With DFT-LDA, we obtain for W₂Fe₃As (space group P6₃/mmc) a D(E) averaged from about 0.4 eV below to about 0.4 eV above E_F of 1.260 states/eV per atom, a spin polarisation in the vicinity of the Fermi level of -30.93 % and a largest on-site spin moment of 0.939 μ_B.

Calculations on Y6FeO12 (space group R-3) with MACE-MPA-0 (machine-learned potential) yield an atomic volume of 13.7 A^3/atom.